Formula & Symmetry & Case & Method & Result \\
\hline
ThAu2P2 & P-3m1 & - & HSE & calculated minimum vertical gap between the valence and conduction bands 1.06 eV \\
InSiHS & P2$_1$/m, monoclinic & - & r²SCAN+rVV10 & cell volume per atom 21.5 A^3/atom \\
LiSrN & P42/mmc & - & DD-r²SCANH with spin-orbit coupling & calculated bandgap energy 1.59 eV \\
Ba$_3$Sr$_2$Ge$_3$ & Ima2, orthorhombic & - & r²SCAN & formation energy from the elements -0.63 eV atom⁻¹ \\
CaRhH$_7$ & Cm, monoclinic & gap: HSE06 & the Bethe-Salpeter equation (on r²SCAN's bands) & Bethe-Salpeter binding energy E$_b$ of the first singlet exciton 0.888 eV; energy of the first bright exciton relative to the lowest singlet exciton 0.000 meV; first bright exciton's total oscillator strength 0.44 per nm³; oscillator strength of the first bright exciton along its strongest polarization direction 1.3 per nm³; E(S$_1$) − E(T$_1$) 323.4 meV \\
YNiTe$_4$ & P4/nmm, tetragonal & - & r²SCAN+rVV10 & cell volume per atom 28.3 A^3/atom \\
SrPbSeS & R3m & - & r²SCAN+rVV10 & formation energy from the elements -1.53 eV atom⁻¹ \\
K$_2$BaGe$_2$Te$_2$O$_{12}$ & P$\bar{3}$, trigonal & - & HSE06+D3 & total magnetic moment per atom 0.00 μ_B/atom \\
FeCoGaSi & F$\bar{4}$3m, cubic & - & r²SCAN & mean linear thermal expansion coefficient at 300 K within the full quasi-harmonic approximation (r2SCAN) 15.3 ppm/K; percentage of the positive CTE contribution offset by negative-Grüneisen modes at 300 K (r2SCAN) 0.0 % \\
LiCuAl$_2$ & Cmmm, orthorhombic & - & r²SCAN & solar absorptance of a flat surface 34 %; plasmonic figure of merit −ε′/ε″ at 300 nm 1.15; optical reflectance for 300 nm light 67 %; luminous transmittance in daylight (10 nm film) 15 %; reflectance difference between polarizations at 300 nm 6 points; E$_p$,mid/E$_p$,max of the three principal plasma energies 0.97 \\
RbAsH$_2$ & Pc, monoclinic & - & r²SCAN & calculated minimum vertical gap between the valence and conduction bands 2.41 eV \\
LuPd3 & Pm-3m & - & phonons alone in PBEsol, at 300 K & electron mean free path at 300 K 17.0 nm \\
Sc$_2$PCl$_2$ & P$\bar{3}$m1, trigonal & - & r²SCAN & minimum eigenvalue of the electron-phonon resistivity tensor ρ$_e$-ph at 300 K 18.11 micro-ohm cm; resistivity anisotropy ρ$_{max}$/ρ$_{min}$ 106.43; ρ$_{ph}$(77 K) from Ziman's formula with r2SCAN 2.84 micro-ohm cm; temperature coefficient of the phonon-limited resistivity at 300 K in r2SCAN 0.391 % per K; Drude mean free time of electrons at 300 K from the r2SCAN functional 16.2 fs; unscreened plasma frequency ω$_p$ from the r²SCAN functional 3.34 eV \\
Ba$_2$PoO$_4$ & I4/mmm, tetragonal & - & r²SCAN+rVV10 & density 6.98 g/cc; energy above the convex hull of competing phases 5 meV atom⁻¹; atomization energy per atom 4.85 eV atom⁻¹ \\
Ba$_3$WO$_6$ & Fm$\bar{3}$m, cubic & - & r²SCAN & total magnetic moment per atom 0.00 μ_B/atom \\
Y$_2$NS & R$\bar{3}$m, rhombohedral & - & r²SCAN & formation energy from the elements -2.10 eV atom⁻¹ \\